{"formula": "silicon carbide (SiC)", "sg": "F-43m", "case": "recoil event initiated on the carbon sublattice, bonded to 4 Si, 184-atom cell at 0 K, kicked about 3° off [110], 33° from pointing at a bonded neighbour, on a line that passes 0.2 Å from the C atom 3.1 Å ahead, one trajectory after a recoil of 24.8 eV", "xc": "r2SCAN meta-GGA", "remark": "not checked against measurements", "stored energy of the relaxed damage [eV]": 7.70}